Relaxed structures from a DFT study of randomly placed F atoms on Rh sites in Rh (Fm-3m); 12.0 per 100 lattice sites

They can include metastable forms, forms that only their symmetry keeps from distorting, and reference structures, such as a clean host or a free molecule. Many lattices were held, and may come from another functional. Learned potentials proposed many of the starting structures, and made any amorphous part.

A periodic cell (25 F and 183 Rh atoms), relaxed in PBEsol with the lattice free:
208
Lattice="3.7662 -9.4854 9.4314 3.7333 -7.5626 -11.2788 13.114 5.6768 0.0126" pbc="T T T"
F 14.506 -3.121 -10.798
Rh 5.596 -7.603 -9.429
F 6.875 -5.579 -9.412
Rh 11.217 -5.723 -9.34
Rh 13.086 -3.988 -9.332
Rh 9.309 -3.885 -9.349
Rh 16.947 -3.783 -9.335
Rh 15.168 -1.86 -9.167
F 11.397 -2.876 -8.343
Rh 5.653 -5.596 -7.635
Rh 9.345 -9.472 -7.525
Rh 3.894 -7.652 -7.462
Rh 7.453 -7.558 -7.532
Rh 11.215 -7.572 -7.5
Rh 9.333 -5.688 -7.506
Rh 13.101 -5.672 -7.482
Rh 16.906 -5.703 -7.544
Rh 7.568 -3.772 -7.496
Rh 15.022 -3.821 -7.483
Rh 13.11 -1.941 -7.46
Rh 15.081 -0.038 -7.444
F 5.715 -8.339 -6.576
F 5.541 -10.693 -6.386
F 14.728 1.514 -5.934
Rh 3.911 -5.711 -5.723
Rh 7.468 -5.669 -5.673
Rh 11.217 -5.679 -5.651
Rh 5.64 -3.754 -5.662
Rh 7.548 -1.877 -5.651
Rh 9.341 -11.377 -5.605
Rh 7.473 -9.542 -5.583
Rh 11.214 -9.443 -5.629
Rh 9.301 -7.613 -5.619
Rh 13.099 -7.548 -5.626
Rh 16.916 -7.524 -5.628
Rh 15.011 -5.697 -5.59
Rh 9.367 -3.781 -5.585
Rh 13.091 -3.801 -5.632
Rh 11.253 -1.911 -5.584
Rh 15.049 -1.921 -5.599
Rh 13.099 -0.087 -5.577
Rh 16.9 -3.848 -5.538
F 5.632 -6.78 -4.7
Rh 15.008 -11.293 -3.845
Rh 13.107 -9.446 -3.757
Rh 16.817 -9.321 -3.807
Rh 11.225 -7.574 -3.757
Rh 9.35 -5.708 -3.757
Rh 13.093 -5.69 -3.767
Rh 7.538 -3.814 -3.767
Rh 15.022 -3.792 -3.765
Rh 3.684 -3.738 -3.816
Rh 5.59 -1.865 -3.79
Rh 9.355 -1.852 -3.778
Rh 7.466 0.004 -3.806
Rh 9.385 -13.263 -3.708
Rh 7.453 -11.369 -3.741
Rh 11.246 -11.345 -3.747
Rh 9.331 -9.499 -3.736
Rh 3.816 -7.642 -3.718
Rh 7.452 -7.626 -3.721
Rh 18.739 -7.592 -3.717
Rh 14.968 -7.534 -3.716
Rh 16.874 -5.707 -3.721
Rh 11.208 -3.825 -3.742
Rh 13.133 -1.93 -3.721
Rh 11.269 -0.038 -3.728
Rh 15.045 -0.028 -3.745
Rh 13.154 1.856 -3.732
Rh 5.673 -9.558 -3.647
F 5.173 -5.064 -3.131
Rh 17.295 -11.449 -2.733
F 6.231 -3.195 -2.279
Rh 5.59 0.039 -1.963
Rh 9.346 -15.181 -1.888
Rh 7.46 -13.296 -1.858
Rh 11.343 -13.273 -1.908
Rh 9.334 -11.335 -1.902
Rh 13.175 -11.331 -1.932
Rh 11.236 -9.486 -1.878
Rh 14.966 -9.408 -1.899
Rh 13.124 -7.591 -1.853
Rh 9.389 -7.548 -1.888
Rh 7.458 -5.819 -1.888
Rh 11.238 -5.7 -1.862
Rh 1.911 -3.847 -1.888
Rh 13.089 -3.79 -1.871
F 8.605 -3.657 -1.869
Rh 3.727 -1.919 -1.878
Rh 13.117 -0.029 -1.856
Rh 5.614 -11.416 -1.85
Rh 5.642 -7.697 -1.821
Rh 16.848 -7.568 -1.843
Rh 3.758 -5.78 -1.813
Rh 16.869 -3.822 -1.826
Rh 11.305 -1.997 -1.846
Rh 15.045 -1.924 -1.848
F 9.498 -1.035 -1.841
Rh 11.216 1.828 -1.842
Rh 13.091 3.666 -1.805
F 14.749 -5.305 -1.651
F 18.311 -10.011 -1.475
F 14.542 -12.846 -1.357
F 7.72 -9.335 -1.416
F 7.259 -1.393 -1.264
F 16.131 -11.125 -0.936
F 9.73 -12.91 -0.35
Rh 9.386 1.823 -0.052
Rh 7.551 -15.132 -0.009
Rh 7.498 -11.435 0.039
Rh 11.346 -11.364 0.038
Rh 5.612 -9.553 0.047
Rh 13.131 -9.521 0.036
Rh 11.247 -7.601 0.021
Rh 5.644 -5.698 -0.014
Rh 9.41 -5.725 0.038
Rh 16.846 -5.709 0.037
Rh 7.397 -3.931 -0.036
Rh 3.768 -3.831 -0.011
Rh 1.863 -1.932 0.003
Rh 5.585 -1.898 0.049
Rh 13.127 -1.928 0.035
Rh 3.754 -0.032 -0.032
Rh 15.014 -0.039 -0.003
Rh 5.57 1.87 0.046
Rh 13.106 1.859 0.043
Rh 9.426 -9.533 0.082
Rh 7.502 -7.587 0.059
Rh 14.991 -7.617 0.06
Rh 18.751 -7.589 0.052
Rh 13.094 -5.734 0.072
Rh 11.288 -3.832 0.056
Rh 15.041 -3.753 0.06
Rh 11.261 -0.021 0.052
Rh 7.49 0.117 0.096
Rh 16.867 -9.476 0.165
F 4.195 -7.439 0.309
F 8.983 -2.447 0.302
Rh 7.563 -13.264 1.861
Rh 5.632 -11.397 1.907
Rh 9.395 -11.409 1.909
Rh 13.233 -11.437 1.891
Rh 7.515 -9.531 1.913
Rh 11.268 -9.516 1.901
Rh 15.047 -9.512 1.888
Rh 9.398 -7.607 1.933
Rh 13.11 -7.578 1.924
Rh 16.86 -7.59 1.885
Rh 3.747 -5.694 1.911
Rh 7.494 -5.71 1.878
Rh 11.267 -5.728 1.939
Rh 14.996 -5.717 1.923
Rh 9.413 -3.851 1.949
Rh 1.895 -3.804 1.872
Rh 5.629 -3.804 1.87
Rh 3.747 -1.908 1.868
Rh 7.466 -1.872 1.912
Rh 11.267 -1.915 1.921
Rh 15.008 -1.947 1.892
Rh 5.543 0.031 1.911
Rh 9.387 0.013 1.894
Rh 13.129 -0.041 1.89
Rh 11.275 1.896 1.883
Rh 5.663 -7.634 1.97
Rh 13.138 -3.828 1.966
Rh 16.844 -3.843 1.963
F 13.467 -9.474 3.427
Rh 7.436 -7.605 3.73
Rh 9.389 -5.633 3.736
Rh 3.742 -3.824 3.737
Rh 14.994 -0.028 3.742
Rh 7.47 -11.43 3.772
Rh 9.395 -9.562 3.77
Rh 5.63 -9.538 3.76
Rh 11.291 -7.675 3.814
Rh 3.738 -7.575 3.777
Rh 15.062 -7.624 3.811
Rh 13.141 -5.77 3.833
Rh 5.632 -5.681 3.786
Rh 16.864 -5.743 3.81
Rh 7.489 -3.798 3.766
Rh 11.25 -3.782 3.839
Rh 14.979 -3.829 3.843
Rh 9.37 -1.885 3.769
Rh 13.141 -1.915 3.802
Rh 11.258 0.01 3.772
F 9.042 -7.393 5.104
Rh 5.63 -11.457 5.629
Rh 13.136 -7.747 5.634
Rh 9.356 -3.753 5.644
Rh 11.245 -1.83 5.618
F 4.004 -9.586 5.669
Rh 7.455 -9.517 5.666
Rh 5.655 -7.566 5.676
Rh 15.006 -5.86 5.678
Rh 3.745 -5.69 5.658
Rh 7.472 -5.646 5.677
F 12.371 -4.533 5.663
Rh 14.975 -1.82 5.65
F 10.755 -6.317 6.121
Rh 15.401 -3.831 7.071
Rh 13.068 -5.93 7.421
Rh 7.549 -7.618 7.543
Rh 9.354 -5.68 7.54
Rh 5.646 -9.512 7.559
Rh 11.301 -7.733 7.577
Rh 3.782 -7.55 7.583
Rh 16.878 -3.847 9.369

A periodic cell (25 F and 183 Rh atoms), relaxed in PBEsol with the lattice free:
208
Lattice="3.7586 -7.5561 -11.2686 -11.3075 3.7763 -7.5217 7.5293 11.3278 -3.7479" pbc="T T T"
Rh -1.93 3.782 -20.687
Rh -0.036 5.655 -20.651
Rh -5.683 -1.834 -18.816
Rh -3.776 -0.02 -18.783
Rh -1.934 1.894 -18.801
Rh -3.805 3.772 -18.774
Rh -0.04 3.848 -18.829
Rh 5.622 5.649 -18.752
Rh -1.923 5.72 -18.846
Rh 0.004 7.552 -18.772
Rh 1.884 5.66 -18.74
F 0.529 1.243 -17.337
Rh 3.733 1.896 -16.951
Rh -1.908 3.868 -16.993
Rh -3.743 -1.882 -16.868
Rh -5.669 -0.021 -16.883
Rh -1.902 -0.01 -16.902
Rh -3.746 1.869 -16.903
Rh 1.863 3.824 -16.897
Rh 5.603 3.785 -16.904
Rh -3.795 5.674 -16.921
Rh 0.005 5.663 -16.883
Rh -1.877 7.53 -16.92
Rh 1.859 7.577 -16.865
Rh 0.005 9.432 -16.868
Rh -5.598 -3.752 -16.782
Rh -7.512 -1.876 -16.83
F 3.548 5.932 -16.479
F -0.443 2.956 -15.967
F 2.212 0.791 -15.897
Rh -0.02 -3.832 -15.063
Rh 1.853 -1.917 -15.078
Rh -3.748 -3.773 -15.007
Rh -5.636 -1.87 -14.982
Rh -1.827 -1.877 -14.989
Rh 0.003 -0.052 -15.031
Rh 3.791 -0.09 -14.958
Rh -7.561 0.014 -15.01
Rh -3.752 0.016 -15.01
Rh -5.604 1.845 -14.994
Rh -1.891 1.843 -14.991
Rh 5.639 1.894 -15.026
Rh -3.768 3.783 -15.031
Rh 3.739 3.756 -15.03
Rh 7.52 3.754 -15.027
Rh 1.828 5.637 -14.974
Rh 5.633 5.648 -15.003
Rh -5.638 5.683 -15.002
Rh -1.889 5.665 -15.024
Rh -0.007 7.533 -14.991
Rh -3.764 7.56 -15.036
Rh 3.746 7.597 -14.958
Rh -1.92 9.438 -15.034
Rh 1.876 9.425 -14.996
F 1.259 2.565 -14.565
F 9.902 4.154 -13.65
Rh -0.051 -5.671 -13.176
Rh -1.818 -3.727 -13.162
Rh 5.643 -0.023 -13.175
Rh 3.739 1.821 -13.152
Rh 7.54 1.9 -13.163
Rh 5.61 3.709 -13.172
Rh -0.015 5.58 -13.203
Rh 7.574 5.66 -13.163
Rh -0.026 9.457 -13.156
Rh -1.926 11.313 -13.192
Rh 1.853 -3.904 -13.146
Rh -3.724 -1.9 -13.128
F 0.661 -1.847 -13.075
Rh -9.383 -0.006 -13.139
Rh -5.642 -0.011 -13.126
Rh -1.837 -0.044 -13.121
Rh 1.879 0.058 -13.115
Rh -0.036 1.828 -13.105
Rh -7.52 1.88 -13.148
Rh -3.734 1.882 -13.124
Rh -5.633 3.775 -13.125
Rh -1.887 3.791 -13.145
Rh 1.917 3.795 -13.099
Rh 3.808 5.621 -13.145
Rh -3.775 5.662 -13.135
Rh -5.666 7.569 -13.146
Rh -1.869 7.564 -13.125
Rh 5.62 7.588 -13.145
Rh -3.718 9.409 -13.101
F 3.221 -1.837 -12.986
F 1.891 7.341 -12.613
F 6.042 5.385 -11.646
Rh 1.83 -5.696 -11.294
Rh -1.812 -1.887 -11.295
Rh 5.651 -1.908 -11.282
Rh -7.554 -0.001 -11.275
Rh -3.749 0.031 -11.255
Rh 3.783 0.011 -11.258
Rh -9.424 1.897 -11.293
Rh -1.866 1.904 -11.251
Rh 5.644 1.884 -11.287
Rh 3.749 3.678 -11.268
Rh -7.534 3.776 -11.278
Rh -0.04 3.793 -11.278
Rh 7.604 3.757 -11.305
Rh 1.889 5.532 -11.274
Rh -5.669 5.649 -11.268
Rh 9.407 5.647 -11.261
Rh -1.859 5.657 -11.253
Rh -3.78 7.542 -11.267
Rh 3.812 7.505 -11.342
Rh -0.067 7.565 -11.26
Rh -5.675 9.456 -11.288
Rh -1.9 9.455 -11.255
Rh 1.854 9.53 -11.305
Rh -3.79 11.337 -11.287
Rh -0.037 11.359 -11.271
Rh -1.896 13.127 -11.325
Rh -0.015 -3.81 -11.238
Rh 3.784 -3.84 -11.242
Rh 1.878 -1.909 -11.193
Rh -0.055 0.046 -11.224
Rh -5.617 1.888 -11.248
Rh -3.761 3.743 -11.223
F -3.225 14.785 -10.948
F 1.373 1.602 -10.743
F 7.178 7.242 -10.676
F 1.95 7.64 -10.12
Rh 1.888 3.709 -9.491
Rh -9.475 3.814 -9.516
Rh -1.903 3.782 -9.458
Rh 3.757 5.566 -9.451
Rh -7.593 5.676 -9.458
Rh 5.441 7.486 -9.481
Rh -3.75 -1.855 -9.442
Rh 0.014 -1.887 -9.396
Rh 3.732 -1.944 -9.437
Rh -5.68 -0.031 -9.408
Rh -1.856 -0.018 -9.394
Rh 5.684 -0.015 -9.412
Rh -7.51 1.882 -9.412
Rh 3.782 1.85 -9.399
Rh -5.688 3.783 -9.383
Rh 5.644 3.763 -9.387
Rh 7.57 5.606 -9.358
Rh -3.76 5.652 -9.366
Rh -5.661 7.548 -9.411
Rh -1.894 7.568 -9.397
Rh -3.801 9.455 -9.379
Rh -0.075 9.477 -9.36
Rh 3.753 9.505 -9.376
Rh 1.832 11.289 -9.36
Rh -1.908 11.355 -9.384
Rh 0.016 13.227 -9.352
Rh 1.845 -3.797 -9.343
Rh 1.937 -0.011 -9.346
F 0.517 6.226 -8.991
F -3.625 1.823 -8.736
F 0.352 2.412 -8.746
F 7.03 8.049 -8.221
F -0.5 4.377 -7.927
F 4.169 -0.214 -7.769
F -8.179 3.898 -7.61
Rh 5.557 5.608 -7.571
Rh 3.647 7.45 -7.624
Rh -1.915 -1.858 -7.519
Rh 1.905 -1.864 -7.506
Rh -3.766 -0.038 -7.493
Rh 0.027 -0.027 -7.502
Rh 1.935 1.835 -7.457
Rh -5.787 1.937 -7.529
Rh -1.753 1.86 -7.505
Rh 3.761 3.723 -7.526
Rh -3.76 3.831 -7.516
Rh 1.862 5.57 -7.541
Rh -5.69 5.653 -7.537
Rh -3.815 7.499 -7.538
Rh -0.057 7.617 -7.489
Rh 1.878 9.435 -7.511
Rh -1.902 9.493 -7.497
Rh -0.02 11.353 -7.454
Rh 3.75 11.369 -7.535
Rh -1.937 5.786 -7.426
F 5.063 8.871 -6.993
F 6.32 7.048 -6.253
F -4.029 2.053 -6.17
Rh 0.029 -1.775 -5.698
Rh 1.966 -0.018 -5.672
Rh 3.77 1.848 -5.677
Rh -0.051 1.884 -5.69
Rh 1.856 3.792 -5.681
Rh 1.857 7.523 -5.658
Rh 7.534 9.423 -5.672
Rh -1.905 -0.03 -5.589
Rh -5.707 3.797 -5.637
Rh -1.881 3.769 -5.642
Rh -3.781 5.639 -5.625
Rh -0.035 5.678 -5.6
Rh 3.714 5.653 -5.644
Rh 3.71 9.498 -5.584
Rh 5.683 11.303 -5.627
F 1.669 2.098 -4.25
Rh -1.881 1.857 -3.782
Rh 3.779 3.776 -3.754
Rh 3.795 7.553 -3.826
Rh 5.632 9.381 -3.819
Rh -0.028 -0.072 -3.744
Rh -0.029 3.801 -3.74
Rh 1.874 5.657 -3.723
Rh -0.009 1.882 -1.892
Rh 1.851 3.788 -1.895
Rh 3.75 5.657 -1.9

A periodic cell (25 F and 183 Rh atoms), relaxed in PBEsol with the lattice free:
208
Lattice="-0.0216 7.5412 11.2973 0.0067 -11.3068 7.5282 15.0325 -0.0196 -0.0158" pbc="T T T"
Rh 7.502 0 0.016
F 10.543 -2.46 1.676
Rh 0.014 -1.861 1.86
Rh 3.748 -1.879 1.913
Rh 1.876 0.039 1.889
Rh 5.638 0 1.882
Rh 13.135 -0.012 1.879
Rh 9.407 0.06 1.88
F 7.968 -2.263 2.303
F 14.345 -4.399 3.145
Rh 11.283 -3.774 3.733
Rh 13.15 -1.829 3.735
Rh 11.302 -0.035 3.738
Rh 5.593 1.899 3.749
Rh 5.631 -5.666 3.779
Rh 9.421 -5.65 3.774
Rh 3.731 -3.81 3.782
Rh 7.485 -3.799 3.818
Rh 1.841 -1.876 3.782
Rh 5.597 -1.881 3.782
Rh 9.414 -1.853 3.787
Rh 0.007 0.025 3.778
Rh 3.743 0.024 3.805
Rh 7.492 0.003 3.758
Rh 1.877 1.894 3.8
Rh 9.407 1.86 3.772
Rh 13.172 1.883 3.77
F 13.577 -5.856 4.679
F 0.784 -4.929 4.798
F 14.884 -2.684 4.842
Rh 7.518 -5.636 5.649
Rh 5.611 -3.779 5.642
Rh 9.393 -3.767 5.63
Rh 7.529 -1.881 5.64
Rh 11.28 -1.867 5.6
Rh 13.181 -0.037 5.634
Rh -0.005 1.875 5.649
Rh 7.515 1.882 5.624
Rh 11.268 1.876 5.618
Rh 1.854 -7.639 5.675
Rh 13.209 -7.571 5.735
Rh 5.644 -7.512 5.706
Rh 9.395 -7.534 5.665
Rh 11.277 -5.653 5.691
Rh 3.725 -5.642 5.665
Rh 13.158 -3.791 5.657
Rh 3.747 -1.852 5.694
Rh 1.833 -0.001 5.686
Rh 5.642 0.003 5.656
Rh 9.42 -0.006 5.659
Rh 3.757 1.833 5.678
Rh 1.923 -3.644 5.775
F 0.246 -6.53 6.556
F 3.266 3.211 7.198
Rh 9.429 -5.626 7.445
Rh 15.015 -0.059 7.444
Rh 3.733 -11.271 7.502
Rh 11.289 -11.295 7.514
Rh 15.001 -11.303 7.524
Rh 1.939 -9.412 7.543
Rh 9.403 -9.426 7.506
Rh 13.193 -9.384 7.526
Rh 7.492 -7.582 7.508
Rh 11.315 -7.563 7.517
Rh 3.787 -3.751 7.523
Rh 11.301 -3.712 7.47
Rh 14.987 -3.729 7.548
Rh 5.623 -1.856 7.54
Rh 9.41 -1.852 7.524
Rh 13.189 -1.879 7.482
Rh 1.852 -1.828 7.517
Rh 7.532 0.001 7.524
Rh 5.66 1.88 7.528
Rh 9.382 1.899 7.509
Rh 13.195 1.902 7.514
Rh 7.478 3.772 7.494
Rh 11.264 3.758 7.492
Rh 14.973 3.765 7.498
Rh 5.612 -9.407 7.56
Rh 3.771 -7.526 7.551
Rh 5.562 -5.704 7.581
Rh 1.86 -5.556 7.56
Rh 13.098 -5.62 7.637
Rh 3.748 -0.013 7.589
F 6.959 -3.954 7.82
F 11.619 0.309 7.889
F 1.257 2.235 8.127
F 0.945 -7.792 8.55
F 8.23 -5.409 9.132
Rh 11.258 -1.89 9.295
Rh 3.765 -9.408 9.425
Rh 7.511 -9.445 9.427
Rh 11.305 -9.416 9.43
Rh 15 -9.41 9.43
Rh 9.373 -7.64 9.414
Rh 13.151 -7.508 9.415
Rh 3.691 -5.603 9.4
Rh 15.013 -5.586 9.423
Rh 1.827 -3.761 9.438
Rh 13.124 -3.784 9.419
Rh 9.436 -3.668 9.39
Rh 0.008 -1.854 9.41
Rh 7.574 -1.906 9.427
Rh 5.646 -0.029 9.395
Rh 9.387 0.001 9.405
Rh 13.219 -0.009 9.418
Rh 1.84 0.066 9.393
Rh 3.781 1.872 9.397
Rh 7.506 1.898 9.403
Rh 11.281 1.976 9.446
Rh 1.92 3.8 9.441
Rh 5.61 3.791 9.405
Rh 9.349 3.78 9.405
Rh 13.134 3.853 9.399
Rh 3.762 5.617 9.376
Rh 11.238 5.631 9.432
Rh 14.992 5.622 9.43
Rh 7.492 5.665 9.423
F 6.315 -6.795 9.513
F 10.691 -5.798 9.458
Rh 5.626 -3.755 9.474
F 3.482 -2.189 9.798
F 14.755 2.123 9.919
F 2.044 -6.51 10.432
F 12.563 -1.898 11.232
Rh 3.782 -0.005 11.231
Rh 9.418 1.805 11.239
Rh 7.437 3.802 11.242
Rh 3.742 -7.557 11.329
Rh 7.513 -7.561 11.283
Rh 0.044 -7.494 11.341
Rh 11.31 -7.54 11.309
Rh 5.609 -5.647 11.27
Rh 13.151 -5.622 11.284
Rh 3.753 -3.776 11.291
Rh 11.275 -3.814 11.304
Rh 15.017 -3.759 11.31
Rh 7.567 -3.741 11.31
Rh 5.702 -1.879 11.285
Rh 1.823 -1.788 11.332
Rh 7.537 -0.035 11.27
Rh 11.275 0.04 11.288
Rh 14.996 -0.006 11.269
Rh 1.892 1.832 11.313
Rh 5.634 1.878 11.259
Rh 3.771 3.765 11.273
Rh 11.266 3.794 11.297
Rh 1.891 5.624 11.333
Rh 5.618 5.684 11.347
Rh 9.347 5.744 11.283
Rh 13.107 5.681 11.331
Rh 9.408 -5.617 11.36
F 9.961 -1.787 11.436
Rh 13.078 1.853 11.373
Rh -0.007 3.806 11.369
F 8.926 3.363 12.725
Rh 9.396 -7.549 13.147
Rh 13.18 -7.538 13.146
Rh 0.046 -5.611 13.135
Rh 3.729 -5.604 13.113
Rh 7.524 -5.647 13.139
Rh 5.65 -3.789 13.148
Rh 3.782 -1.889 13.097
Rh 15.015 -1.816 13.082
Rh 5.683 0.005 13.124
Rh 0.077 1.777 13.12
Rh 3.821 1.893 13.131
Rh 13.029 3.876 13.124
Rh 1.854 -7.467 13.192
Rh 5.607 -7.53 13.151
Rh 11.281 -5.645 13.161
Rh 9.418 -3.776 13.234
Rh 13.163 -3.753 13.175
Rh 1.855 -3.739 13.154
Rh 7.549 -1.874 13.158
Rh 13.126 0.043 13.245
Rh 9.405 0.054 13.228
Rh 7.445 1.836 13.185
Rh 11.319 1.914 13.241
Rh 1.891 3.761 13.187
Rh 5.596 3.768 13.184
Rh 11.271 -1.924 13.307
F 2.633 0.174 13.69
Rh 1.914 1.575 14.924
Rh 5.622 -5.669 15.039
Rh 9.371 -5.662 15.047
Rh 13.2 -5.678 15.005
Rh 1.897 -5.642 15.035
Rh 3.762 -3.744 15.025
Rh 15.014 -3.73 15.008
Rh 5.671 -1.942 15.018
Rh 13.153 -1.877 15.021
Rh 0.004 -0.06 15.034
Rh 7.509 -3.744 15.068
Rh 1.824 -1.911 15.057
Rh 9.392 -1.897 15.056
Rh 7.474 -0.009 15.079
Rh 11.26 -0.021 15.09
F 11.588 -3.994 15.334
F 4.119 -0.455 15.38
F 1.693 -4.219 16.869
Rh 9.376 -3.767 16.944
Rh 5.593 -3.775 16.95
Rh 13.183 -3.75 16.955
Rh 0.001 -1.899 16.991
Rh 3.649 -1.948 16.957
Rh 7.499 -1.882 16.953
Rh 11.274 -1.86 16.954
